According to ωB97X-D3(BJ), gaseous TiF(NH2) (name: amidofluorotitanium) has a q_Hirshfeld(Ti) of 0.50 e, a q_Hirshfeld(F) of -0.31 e, a Hirshfeld group charge q(NH2) of the amido ligand of -0.19 e, a Hirshfeld spin population on the Ti atom of 1.97, a Hirshfeld spin population on the F atom of 0.02 and a Hirshfeld-integrated spin density on the amide (NH2) ligand of 0.02.

According to B3LYP-D4/C-PCM, the aqueous cleavage of the Ta-O bond of TaO(OH)2-OTaO(OH)2 (a cluster model of Ta2O5) by F⁻ (3 further explicit waters, etchant at 1 mol/L, a path on which the metal first binds the new group) (remark: this method missed its lab check; the metal has fewer neighbors than in many solids, so may react far more easily than its film; the metal may hold too few waters; ωB97M-V's barriers on metals are below measured ones; forms with a further bridge, which can be much lower, were left out) has a free energy rise between the two structures that determine the ωB97M-V barrier (25 °C) of 50.6 kJ mol⁻¹.

At the HSE06 on r²SCAN geometries level, an In atom (bonded to 6 O; 3.42 Å from the defect) at an O vacancy holding one H (charge +1; as H on metal; the missing O was bonded to 4 In; nearest metals In at 2.0 Å, In at 2.4 Å, In at 2.5 Å, In at 2.6 Å and In at 3.2 Å) in amorphous In-Ga-O with In:Ga = 3:1 (remark: such values missed their lab check, which had only other elements; a learned potential made the glass) shows a ¹¹⁵In NMR quadrupolar coupling parameter C_Q of 209 MHz.

According to r2SCAN, a Si vacancy defect near the (001) Si/HfO2 interface (interface 1: upper (001) face of Si next to HfO2, distance into Si: 8.5 Å, site coordination: 4 Si) (remark: one site in one model; one charge is only metastable; the same calculation in HSE06 missed its lab check) has an E_t − E_v (+2/+1), Si of -0.36 eV.

At the r2SCAN level, an oxygen atom occupying a carbon lattice site complexed with an interstitial hydrogen atom in 4H-carborundum (4H polytype, charge +1, C1 symmetry, local vibrational mode: the 2nd highest of 4, a bend or wag of H across its bonds to Si and Si) (remark: the structure may be metastable in r2SCAN) shows a fractional contribution of the defect's hydrogen atom to the kinetic energy of the mode of 0.83, a fractional contribution of the defect's oxygen atom to the kinetic energy of the mode of 0.07, a kinetic energy fraction of the mode localized on a Si neighbor at 1.49 Å from the defect H of 0.02 and an angle between the c axis and the displacement of the defect H atom of 46 deg.

At the r²SCAN+rVV10 level, the reaction O-H* + Si2H6 → O-SiH3* + SiH4 on SiOCH, modeled as methylated amorphous SiO2 with 2.8 Si-CH3 and 1.4 OH per nm² (surface cell area 1.45 nm²) (remark: this method missed its lab check on barriers; one patch of a glass that a learned potential made; the slab may have a lower form) shows an energy barrier with respect to the adsorbed state of 1.80 eV and a ΔE_TS (vs. separated reactants) of 1.40 eV.

At the harmonic transition-state theory on r²SCAN+rVV10//rev-vdW-DF2 level, the dissociation of adsorbed Mo(NH3)F5 into adsorbed Mo(NH2)F5 and H on Mo/N-terminated β-Mo2N(001) (remark: the same calculation in rev-vdW-DF2 missed its lab check on barriers; may include the slab's own magnetism) shows a log10 of the backward rate constant in site⁻¹ s⁻¹ at 300 °C and unit coverages of -1.3.

According to RPBE//rev-vdW-DF2, the loss of one Cl atom from adsorbed AlClI2 to the Al/Co-terminated CoAl(110) surface, leaving AlI2* and Cl* has an energy of the activated complex relative to the reactant in the gas phase of -1.02 eV.

At the r²SCAN ΔSCF on r²SCAN+rVV10 geometries level, a surface Hf atom (bonded to 3 O and 4 F, and to N of the adsorbate; 2.1 Å below the adsorbate-free surface's top heavy atom) beside intact adsorbed pyridine on surface-fluorinated (-111)-oriented monoclinic HfO2 (fluorine areal density 18.3 nm⁻²) (at a coverage of 0.76/nm²) (remark: its lab check passed, but had no case like this; the surface is metastable, as it has a lower form; its calibration, in a metal, may not carry over; a bond of the surface opens; less sure for a transition metal in a compound) shows a binding energy E_b of the hafnium 4f7/2 level with respect to the vacuum level of the surface without adsorbates (calibrated to one measured line) of 24.68 eV.

At the DD-RSH-CAM level, a hydrogen atom occupying an oxygen lattice site in alpha-gallia [No. 167] shows a nearest-neighbor H-Ga distance (charge state +1) of 1.89 angstrom and a magnitude of the H displacement from its lattice site for defect charge +1 of 0.25 angstrom.

At the r2SCAN level, a fluorine atom occupying an oxygen lattice site complexed with an interstitial hydrogen atom in corundum (aluminium oxide) (charge 0, C1 symmetry, local vibrational mode: the highest of 3) shows a harmonic frequency ω of 1814 cm-1, a harmonic frequency calculated in the 80-atom host supercell with one k-point of 1809 cm-1 and an ω_harm (defect H → D) of 1303 cm-1.

According to HSE06, Heusler ScCu2In [No. 225] (geometry optimized at the r²SCAN level) has a resistivity–mean free path product, constant-λ approximation of 14.9 ×10⁻¹⁶ Ω m².

At the r²SCAN + T-matrix and Boltzmann transport level, a cerium atom occupying a magnesium lattice site in magnesia (defect charge +2, concentration 1e20 cm⁻³, carrier-phonon scattering not included) (remark: this method missed its lab check on dopants that give free carriers; the defect's scattering is probably a little low) shows a lattice thermal conductivity suppression (1 − κ_L/κ_L,0) at 300 K of 36 % and an increase in inverse thermal conductivity at 300 K of 11 m K/kW.

According to r²SCAN + Boltzmann transport with a constant mean free path, Y5Ge3C [No. 193] (geometry optimized at the r²SCAN level) (remark: not checked against measurements) has a three-axis average of the transverse orbital MR at a field-mean free path product of 100 T nm of 3.0 %, a three-axis average of the transverse orbital MR at a field-mean free path product of 1000 T nm of 68 %, an orbital Δρ_∥/ρ_0 averaged over three axes at Bℓ = 100 T·nm of 1.5 % and an orbital Δρ_∥/ρ_0 averaged over three axes at Bℓ = 1000 T·nm of 26 %.

At the r²SCAN+rVV10 level, the band of the rock of SiH3 bonded to Ge (4 modes per cell) at the reacting site after the step Si2H6(g) → SiH3* + SiH3* (at two bonded surface atoms (bare Ge and bare Ge)) on H-terminated Si(110) (apart from the reaction site) (1.3 nm² surface cell) (remark: the product may have lower forms) shows an intensity-weighted band center in the harmonic approximation of 515 cm-1 and a harmonic frequency with H replaced by D of 383 cm-1.

According to ωB97M-V/SMD//B3LYP-D4, rupture of the silicon–carbon bond of the low-k organosilicate model compound SiF3-CH3 by the F⁻ anion in an aqueous medium (1 further explicit water, etchant at 1 mol/L, associative path) (remark: this method missed its lab check; the vibrations don't confirm a saddle; with so few waters the separated reactants lie too high, so the etchant seems too reactive) has an E_el(TS2, Si–O forming) − E_el(separated reactants) of -62.0 kJ mol⁻¹.

At the LAK on r²SCAN geometries level, an O atom (bonded to 2 In and 1 Ga; 2.71 Å from the defect) at an O vacancy (charge 0; the missing O was bonded to 2 In and 2 Zn; nearest metals Zn at 1.6 Å, In at 1.7 Å, In at 2.4 Å, Zn at 2.4 Å and Zn at 3.7 Å) in amorphous phase of In-Ga-Zn-O with 2:1:3 cation stoichiometry (remark: such values missed their lab check; a learned potential made the glass) shows a ¹⁷O quadrupole coupling constant (C_Q) of 3.42 MHz.

At the rev-vdW-DF2 level, the elementary step BH3* + I* → BH2* + HI* on Mo(321) (remark: not checked against measurements) shows a ΔE_rxn (species adsorbed separately) of 1.83 eV.

At the r²SCAN ΔSCF level, a Ga atom (neighbours O at 1.82, 1.82, 1.85 and 1.90 Å; nearest metal Zn at 3.25 Å; 3.27 Å from the defect) at interstitial H (charge +1; as a hydroxyl; nearest metals Ga at 2.5 Å, Ga at 2.7 Å, In at 2.8 Å, Ga at 3.3 Å and Ga at 3.9 Å) in low-density a-InGaZnO4 model with ρ = 4.75 g·cm⁻³ (remark: not checked against measurements; a learned potential made the glass; includes a lasting rearrangement of the glass; without the cell's charged background, about 0.2 eV higher per unit of positive charge) shows a Ga 2p chemical shift in binding energy, referenced to the average of all Ga sites in the defect-free film of -0.32 eV.

According to LC-ωPBE-D3(BJ)/SMD//B3LYP-D4, the aqueous-phase reaction of HF2⁻ with GeH(GeH3)2-GeH3 (Ge cluster model) that breaks the Ge-Ge bond (3 additional explicit water molecules, 1 M etchant, direct pathway without adduct formation) (remark: this method missed its lab check; ωB97M-V's barriers for Ge and SiGe are far above those from measured etch rates) has a ΔG‡(25 °C, largest rise from reactants or any earlier minimum) of 177.5 kJ mol⁻¹ and a common logarithm of the transition-state theory (TST) rate per bond per second in 1 molar etchant at 25 °C of -18.3.

According to CCSD(T)//ωB97X-D3(BJ), the Mn(CO)2 + Cl⁻ channel of DEA to gaseous MnCl(CO)2 (remark: not checked against measurements; spin-contaminated) has a 0 K thermochemical threshold energy of 0.75 eV.

According to PBEsol + non-self-consistent spin-orbit coupling on rescaled r²SCAN geometries, an isolated 0.55 nm thick (0001) slab of dipalladium silicide [No. 189] ([1-100] transport at 300 K, slab of 3 atomic layers, each face cut at a mixed Pd–Si layer 1.75 Å above the next such layer) (remark: not checked against measurements) has a ballistic conductance per width G/W at -0.2 eV relative to the Fermi level of 2.57 G₀/nm, a ballistic conductance per width G/W at -0.1 eV relative to the Fermi level of 3.24 G₀/nm, a ballistic conductance per width G/W at +0.1 eV relative to the Fermi level of 6.36 G₀/nm and a ballistic conductance per width G/W at +0.2 eV relative to the Fermi level of 6.20 G₀/nm.

At the LAK on r²SCAN geometries level, an O atom (bonded to 3 Ga at 1.86 to 1.89 Å) in amorphous In-Ga-O with In:Ga = 1:5 (pristine, quenched model 2) (remark: such values missed their lab check; a learned potential made the glass) shows a ¹⁷O quadrupole coupling constant (C_Q) of 4.66 MHz.

According to PBEsol on r²SCAN+rVV10 geometries, Y_Hf–V_O pair at the 180° (010) DW in polar o-phase Hf0.5Zr0.5O2 (Pca2_1) (Pbca-type DW (tetragonal-mode reversal, no polar-layer shift), alternating (001) cation planes, charge state +1, complex at (0, 0, 0) and (-0.25, -0.25, -0.25) of the nonpolar parent, 3-coordinate O site, 53 Å² of DW per complex, DW migration with O crossing the cation plane) (remark: not checked against measurements; a lower path may be missing; a well on the path isn't counted; uncorrected for its images' field, which can attract the wall) has an overall activation energy for the domain wall to cross the defect, easier direction of 0.817 eV and an overall barrier to wall passage through the defect, higher-barrier direction of 1.459 eV.

According to PBE0-D3(BJ), the gas-phase reaction As(SH)3 → As(SH)2 + SH (remark: not checked against measurements) has a DH_298 (bond dissociation enthalpy) of 241.0 kJ mol⁻¹ and a reaction entropy at 298 K and 1 bar of 158 J/(mol K).

According to r²SCAN+rVV10//rev-vdW-DF2, B–N bond cleavage in adsorbed BN, leaving B* and N*, on Al3Sc(111) with mixed Al/Sc termination (remark: not checked against measurements; the surface itself rearranges; an adsorbed atom has sunk below the surface) has a ΔE_rxn (species adsorbed separately) of 0.67 eV.

According to optB88-vdW//r²SCAN+rVV10, the reaction [C2H6N]* + HfI4 → I* + [C2H6N]HfI3 at a full inhibitor layer of bis(dimethylamino)dimethylsilane (bound by SiMe2(NMe2)2 → SiC4H12N* + C2H6N*; 1.3 per nm²) on clean W(110) surface (surface cell area 1.48 nm²) (remark: not checked against measurements; an unconfirmed saddle) has a ΔE_TS (vs. separated reactants) of 0.09 eV and an energy barrier with respect to the adsorbed state of 0.78 eV.

At the PBEsol (partly with r²SCAN force constants) + T-matrix and Boltzmann transport level, Ta on B's site in BN [F-43m] (charge +2, no free-carrier scattering) (remark: the same calculation in r2SCAN missed its lab check on dopants that give free carriers; the defect's scattering is probably a little low; from a small supercell, whose images affect the defect strongly) shows a concentration of defects at which the phonon thermal conductivity at 300 K falls by 10% of 2.3e+18 cm^-3 and a concentration of defects at which the phonon thermal conductivity at 300 K falls by 50% of 3.3e+19 cm^-3.

At the RPBE level, interstitial B at the Al3Sc(111)/N-terminated WC-type TaN(0001) interface (0.87 nm² of interface per solute atom, surface cell ratio 1:4, relative rotation 0°, residual TaN strain -1.6% / -1.6%) (remark: the same calculation in r2SCAN missed its lab check; an idealized interface, with no sites tried inside the TaN; the conductor would break within itself first; the fracture surfaces are metastable) shows a change in Griffith work of interfacial separation per solute atom (Rice-Wang, negative if embrittling), solute on the Al3Sc fracture surface of -1.03 eV.

According to one-shot HSE06 on r²SCAN+rVV10 orbitals and geometries, a Pbcn SnO2 (100) slab model (α-PbO2 prototype, 6 cation layers, no substrate) (indexing cell 4.7 Å × 5.7 Å × 5.2 Å, HF uptake of 2 per 30 Å² per side) (remark: not checked against measurements; sensitive to the arrangement of H; a one-shot gap may be too wide; the k-mesh can miss a band edge) has a mean electron affinity of the two faces of 5.90 eV and a computed bandgap energy (counting any surface states) of 3.6 eV.

According to transition-state theory on ωB97M(2)//PBE0-D3(BJ), the gas-phase reaction Ru(tBu-amd)2(CO)2 + NH3 → Ru(NH2)(tBu-amd)(CO)2 + HtBu-amd (tBu-amd: N,N'-di-tert-butylacetamidinato) (remark: not checked against measurements; the saddle lies below the separated products; the barrier from the reactants' complex may be much higher) has a lg(k′/s⁻¹) at 200 °C and 100 Pa coreactant partial pressure, pseudo-first-order of -6.8, a lg(k′/s⁻¹) at 300 °C and 100 Pa coreactant partial pressure, pseudo-first-order of -5.3 and a lg(k′/s⁻¹) at 400 °C and 100 Pa coreactant partial pressure, pseudo-first-order of -4.3.

According to HSE06-D3(BJ)//r²SCAN+rVV10 with a ωB97M-V cluster correction, the reaction SiCl3* + H* → SiCl2* + HCl(g) (elimination from an adsorbed fragment; the group's Cl leaves with the other site's H, and its Si atom bonds to that site) at neighbouring atoms of two dimers in one row (Ge-SiCl3 and Ge-H) on otherwise hydrogen-covered silicon (001)-(2×1) surface (2.36 nm² supercell) (remark: not checked against measurements) has a reaction energy to the separated products of 2.03 eV, an E_rxn, adsorbed final state, no desorption of 1.83 eV and an E_des (product) of 0.21 eV.